Calculations on a substitutional nitrogen impurity (N_O) in amorphous InGaZnO4 prepared by melt quenching at 3 K/ps (3-fold O site, pre-defect distances 1.84/1.86 Å to Ga and 2.20 Å to In) with DFT-r2SCAN (remark: a learned potential made the glass; not checked against measurements, and a related check on crystals missed; one site in one model; includes a lasting rearrangement of the glass) yield a transition level above valence band (+1/-1) of 0.49 eV.